Simulation summary

r²SCAN run on double perovskite barium yttrium tantalate [No. 225] finished: E_f = -3.48 eV atom⁻¹
r²SCAN run on SnPbBaLi [No. 63] finished: E_f = -0.62 eV atom⁻¹
HSE06+D3 run on La2Bi3Te3I9 [P31m] finished: E_f = -0.96 eV atom⁻¹
r2SCAN+rVV10 run on InBr (indium monobromide) [No. 225] finished: E_f = -0.67 eV atom⁻¹; vs experimental value: InBr (Cmcm): formation enthalpy -173.6 kJ/mol (298 K)
r²SCAN run on Be2LaSi2 [No. 139] finished: E_f = -0.37 eV atom⁻¹
r2SCAN+rVV10 run on SnLu2Se4 [No. 227] finished: E_f = -1.54 eV atom⁻¹
r²SCAN run on YSF [P63/mmc] finished: E_f = -3.31 eV atom⁻¹
r²SCAN run on KInCl4 [Pnma], no spin finished: E_f = -1.68 eV atom⁻¹
r²SCAN run on anatase hafnium dioxide [No. 141], spin-unpolarized finished: E_f = -3.77 eV atom⁻¹; vs experimental value: HfO2 (phase not stated): formation enthalpy -271 kcal/mol, or -3.92 eV/atom (298 K)
r²SCAN run on TcRu3B6 [P3m1] finished: E_f = -0.38 eV atom⁻¹
r²SCAN run on CuC4N3 [No. 43] finished: E_f = 0.42 eV atom⁻¹
r2SCAN+rVV10 run on CaSn3GeTe5 [Cm] finished: E_f = -0.53 eV atom⁻¹
r2SCAN+rVV10 run on AgY2NaSe4 [No. 10] finished: E_f = -1.69 eV atom⁻¹
r²SCAN run on Hf3Mo3SiAs2 [P-62m] finished: E_f = -0.78 eV atom⁻¹
r2SCAN+D4 run on ScHO [No. 14] finished: E_f = -2.41 eV atom⁻¹
r2SCAN+rVV10 run on NaB2F7 [Cmcm] finished: E_f = -3.12 eV atom⁻¹
PBEsol run on In7Nb2C [No. 166] finished: E_f = -0.17 eV atom⁻¹
r2SCAN+rVV10 run on Os2BaSb2 [No. 139] finished: E_f = -0.12 eV atom⁻¹
r²SCAN run on SnAgY [No. 186] finished: E_f = -0.67 eV atom⁻¹
r²SCAN run on InRuLi2 [No. 216] finished: E_f = -0.03 eV atom⁻¹
PBEsol run on Na2SnCl6 (sodium chlorostannate) [No. 146] finished: E_f = -1.38 eV atom⁻¹
PBEsol run on RuTaAs [No. 216] finished: E_f = -0.42 eV atom⁻¹
r²SCAN run on PtNaP [No. 187] finished: E_f = -0.61 eV atom⁻¹
r²SCAN run on CaSrAs2 [No. 194] finished: E_f = -1.30 eV atom⁻¹
r²SCAN run on Zr2Se3 [No. 12] finished: E_f = -1.58 eV atom⁻¹
r2SCAN+rVV10 run on Li2Ti3CuBi3 [P63/mcm] finished: E_f = -0.27 eV atom⁻¹
HSE06 run on PbRa2O4 [No. 139] finished: E_f = -1.89 eV atom⁻¹
r²SCAN run on ThBiSb [P4/nmm] finished: E_f = -0.83 eV atom⁻¹
r2SCAN+rVV10 run on LiF (lithium fluoride) [No. 109] finished: E_f = -2.95 eV atom⁻¹; vs experimental value: LiF (Fm-3m): formation enthalpy -145.57 kcal/mol (298 K)
r2SCAN+U run on Fe3O4 [Imma] finished: E_f = -1.65 eV atom⁻¹; vs experimental value: Fe3O4 (cubic, Fd-3m): formation enthalpy -1118 kJ/mol
r2SCAN+rVV10 run on LaLi3S2I2 [No. 166] finished: E_f = -1.72 eV atom⁻¹
r²SCAN run on Li4SrSi2 [R-3m] finished: E_f = -0.22 eV atom⁻¹